First-principles data

formula & case & method & remark & result \\
\hline
amorphous SiO2 with 4.1 OH/nm² & reaction O-[C3H9Si]* + Si(NCO)4 → O-Si(NCO)3* + [C3H9Si]NCO at a full inhibitor layer of (dimethylamino)trimethylsilane (bound by SiMe3(NMe2) + H* → SiC3H9* + C2H7N; 2.8 per nm²), less one molecule per cell,, 1.45 nm² cell, gas at 10 Pa & transition-state theory on optB88-vdW//r2SCAN+rVV10 & not checked against measurements; one patch of a glass that a learned potential made; the slab has a lower form; with estimated vibrations & log10 of the net rate per site in s⁻¹ at 150 °C, for this reaction in the absence of competing ones -19.7; log10 of the net rate per site in s⁻¹ at 250 °C, for this reaction in the absence of competing ones -16.4; log10 of the net rate per site in s⁻¹ at 350 °C, for this reaction in the absence of competing ones -14.2 \\
TiN(100) (clean surface) & reaction Mo(CO)6 → Mo(CO)5* + CO* at a full inhibitor layer of pyrrole (bound by pyrrole → C4H4N* + ½ H2; 3.9 per nm²), 1.78 nm² cell, gas at 10 Pa & transition-state theory on r2SCAN+rVV10 & not checked against measurements; from a constrained structure, not a true saddle; the inhibitors move aside, over an unknown barrier; the product can fall back, so it assumes a further step that takes 1 s; with estimated vibrations & log10 of the net rate per site in s⁻¹ at 150 °C, for this reaction in the absence of competing ones -21.5; log10 of the net rate per site in s⁻¹ at 250 °C, for this reaction in the absence of competing ones -18.3; log10 of the net rate per site in s⁻¹ at 350 °C, for this reaction in the absence of competing ones -17.8 \\
clean (010) surface of orthorhombic NiSi (Pnma, b < a and b < c) & reaction Hf(NMe2)4 → C8H23HfN4* + H* (by C-H scission; Hf(NMe2)4 = tetrakis(dimethylamido)hafnium) at a full inhibitor layer of butanethiol (bound by BuSH → C4H9S* + H*; 4.4 per nm²), 1.13 nm² cell, gas at 10 Pa & transition-state theory on r2SCAN+rVV10 & not checked against measurements; a product has no bond to the surface, and might desorb; assumes that the H is carried off; crowded by its periodic images; the slab has a lower form; with estimated vibrations & log10 of the net rate per site in s⁻¹ at 150 °C, for this reaction in the absence of competing ones -30.8; log10 of the net rate per site in s⁻¹ at 250 °C, for this reaction in the absence of competing ones -26.5; log10 of the net rate per site in s⁻¹ at 350 °C, for this reaction in the absence of competing ones -23.6 \\
bare Ru(0001) & reaction [C5H14NSi]* + Hf(MeCp)2Me2 → Me* + [C5H14NSi]Hf(MeCp)2Me* (Hf(MeCp)2Me2 = dimethylbis(methylcyclopentadienyl)hafnium) at a full inhibitor layer of (dimethylamino)trimethylsilane (bound by SiMe3(NMe2) → SiC5H14N* + ½ H2; 1.9 per nm²), 1.57 nm² cell, gas at 10 Pa & transition-state theory on r2SCAN+rVV10 & not checked against measurements; from a constrained structure, not a true saddle; the product can fall back, so it assumes a further step that takes 1 s; the top may be a constrained point on the way into the layer; with estimated vibrations & log10 of the net rate per site in s⁻¹ at 150 °C, for this reaction in the absence of competing ones -13.6; log10 of the net rate per site in s⁻¹ at 250 °C, for this reaction in the absence of competing ones -13.9; log10 of the net rate per site in s⁻¹ at 350 °C, for this reaction in the absence of competing ones -14.0 \\
amorphous MoO3 surface bearing 4.1 OH groups per square nanometer, a model of the native oxide on Mo metal & reaction O-H* + Ru(tmm)(CO)3 → O-Ru(CO)3(tmm·H)* (Ru(tmm)(CO)3 = tricarbonyl(trimethylenemethane)ruthenium) at a full inhibitor layer of pyridine (bound by pyridine → C5H4N* + H*; 2.0 per nm²), less one molecule per cell,, 1.46 nm² cell, gas at 10 Pa & transition-state theory on HSE06-D3(BJ)//r2SCAN+rVV10 & not checked against measurements; a structure isn't fully relaxed; from a constrained structure, not a true saddle; one patch of a glass that a learned potential made; the product can fall back, so it assumes a further step that takes 1 s; with estimated vibrations & log10 of the net rate per site in s⁻¹ at 150 °C, for this reaction in the absence of competing ones -8.5; log10 of the net rate per site in s⁻¹ at 250 °C, for this reaction in the absence of competing ones -9.4; log10 of the net rate per site in s⁻¹ at 350 °C, for this reaction in the absence of competing ones -10.1 \\
H-terminated 4H-SiC(0001) (one H per surface Si atom) & reaction Mo(PhEt)2 → Mo(PhEt)* + PhEt (Mo(PhEt)2 = bis(ethylbenzene)molybdenum), 0.98 nm² cell, gas at 10 Pa & transition-state theory on r2SCAN+rVV10 & this method missed its lab check on sticking probabilities; a lower path may exist; a structure isn't fully relaxed; crowded by its periodic images; on the hexagonally stacked one of this polytype's two terraces & log10 of the net rate per site in s⁻¹ at 150 °C, for this reaction in the absence of competing ones -18.9; log10 of the net rate per site in s⁻¹ at 250 °C, for this reaction in the absence of competing ones -15.4; log10 of the net rate per site in s⁻¹ at 350 °C, for this reaction in the absence of competing ones -13.1; log10 of the net rate per site in s⁻¹ at 450 °C, for this reaction in the absence of competing ones -11.3 \\
amorphous InGaZnO4 with 6.9 OH/nm² & reaction RuCp2 → Ru(C5H5)* + C5H5* (RuCp2 = bis(cyclopentadienyl)ruthenium), 1.16 nm² cell, gas at 10 Pa & transition-state theory on optB88-vdW//r2SCAN+rVV10 & r2SCAN+rVV10 missed its lab check on sticking probabilities; one patch of a glass that a learned potential made; other bonds change too; the product can fall back, so it assumes a further step that takes 1 s; the saddle may be that of another motion; the slab has a lower form; with estimated vibrations & log10 of the net rate per site in s⁻¹ at 150 °C, for this reaction in the absence of competing ones -24.3; log10 of the net rate per site in s⁻¹ at 250 °C, for this reaction in the absence of competing ones -22.2; log10 of the net rate per site in s⁻¹ at 350 °C, for this reaction in the absence of competing ones -20.9; log10 of the net rate per site in s⁻¹ at 450 °C, for this reaction in the absence of competing ones -19.9 \\
hydroxylated monoclinic HfO2(-111), with 2.3 terminal OH and 2.3 bridging OH per nm² & reaction O-H* + MoCl5 → O-MoCl4* + HCl (with that O pulled off the surface), 1.31 nm² cell, gas at 10 Pa & transition-state theory on optB88-vdW//r2SCAN+rVV10 & r2SCAN+rVV10 missed its lab check on sticking probabilities; a lower path may exist; includes a rearrangement of the surface; other bonds change too; with estimated vibrations & log10 of the net rate per site in s⁻¹ at 150 °C, for this reaction in the absence of competing ones -2.6; log10 of the net rate per site in s⁻¹ at 250 °C, for this reaction in the absence of competing ones 0.4; log10 of the net rate per site in s⁻¹ at 350 °C, for this reaction in the absence of competing ones 2.4; log10 of the net rate per site in s⁻¹ at 450 °C, for this reaction in the absence of competing ones 3.7 \\